DFT results

r2SCAN0 run on 3R-copper(I) aluminate, -1% uniaxial strain along [0001] finished: theoretical lowest direct band-gap energy E_dir = 4.991 eV
HSEsol run on Ir8Si (space group I4/mmm) finished: density of states within about 0.2 eV of the Fermi energy = 0.784 states/eV per atom
GW (G₀W₀@r2SCAN) run on NaF5 (space group I4_1/amd), at 10 GPa finished: theoretical lowest direct band-gap energy E_dir = 2.111 eV, median optical transition energy E_med = 2.443 eV
MS2 run on Na2ZnTiTe4 (space group I-4) (remark: doubtful: it includes the strain energy of another functional's geometry) finished: ΔEf = -0.63 eV atom⁻¹
r²SCAN run on Sc5Au3 (space group P4/mmm) finished: density of states within about 0.2 eV of the Fermi energy = 1.267 states/eV per atom, shear modulus (VRH average) = 35.01 GPa, modulus of elasticity (Hill average) = 92.30 GPa, elastic stiffness c11 = 129.4 GPa, elastic stiffness c12 = 61.07 GPa, elastic stiffness c13 = 71.86 GPa
PBEsol run on FeCo4In5 (space group P4/mmm) finished: ΔEf = 0.13 eV atom⁻¹
r²SCAN run on SrNiGa6 (space group P4/mmm) (remark: without LO-TO splitting) finished: highest optical phonon frequency at Γ = 247 cm^-1
PBEsol run on Sc2Au2Cd3 (space group R-3m), -1.2% biaxial strain in the (0001) plane finished: mean atomic volume = 19.7 Å³ per atom
HSE06 run on Hf2CuAs4 (space group P-4m2) finished: theoretical band-gap energy = 0.00 eV
SevenNet-0 (machine-learned potential) run on Al7P2As3Bi2 (space group R3m), +0.8% biaxial strain in the (0001) plane finished: E_strain = 0.888 meV per atom, average in-plane stress (σxx + σyy)/2 (tensile > 0) = 0.717 GPa
r²SCAN run on SnCdSe2 (space group P3m1) finished: mh* (harmonic average over directions) = 0.842 m0
HISS run on LaPtPb2Si (space group I4mm) finished: density of states within about 0.2 eV of the Fermi energy = 0.228 states/eV per atom
LAK run on antifluorite dimagnesium germanide (space group Fm-3m) finished: mean atomic volume = 21.8 Å³ per atom
LDA run on V2Ta3Nb2C7 (space group R3m), +2.4% uniaxial strain along [0001] finished: density of states within about 0.4 eV of the Fermi energy = 0.419 states/eV per atom
HSE06 run on MoWN4 (space group P-6m2), +2% biaxial strain in the (11-20) plane finished: theoretical lowest direct band-gap energy E_dir = 1.402 eV, mh* (harmonic average over directions) = 0.374 m0, E_strain = 20.59 meV per atom, average in-plane stress (σxx + σyy)/2 (tensile > 0) = 17.57 GPa
r²SCAN run on Sn3Ge12Si (space group R3m), +0.8% biaxial strain in the (0001) plane finished: E_strain = 1.448 meV per atom, average in-plane stress (σxx + σyy)/2 (tensile > 0) = 1.135 GPa
r2SCAN+rVV10 run on C7H11NO4 (space group P21), at 1 GPa (remark: doubtful) finished: conduction-band effective mass = 3.61 m0
BEEF-vdW run on MgZr4N5 (space group Immm) finished: density of states within about 0.2 eV of the Fermi energy = 0.258 states/eV per atom
TPSS run on NbReS4 (space group R3m) finished: density of states within about 0.2 eV of the Fermi energy = 0.634 states/eV per atom
HSEsol run on HfSc2Zn3 (space group P4/mmm) (remark: without LO-TO splitting) finished: highest optical phonon frequency at Γ = 223 cm^-1
LAK run on Sr2SbTaO6 (space group Fm-3m), at 6 GPa finished: mean atomic volume = 14.5 Å³ per atom
PBEsol run on La2Ru3CoZn4 (space group P-4m2) finished: density of states within about 0.2 eV of the Fermi energy = 1.155 states/eV per atom, largest on-site spin moment = 0.674 Bohr magnetons
DD-r2SCANH run on SeF6 (space group Im-3m), at 6 GPa finished: theoretical band-gap energy = 11.16 eV
PET-OMat-S (machine-learned potential) run on La2Cr2C3 (space group C2/m) finished: bulk modulus K = 103 GPa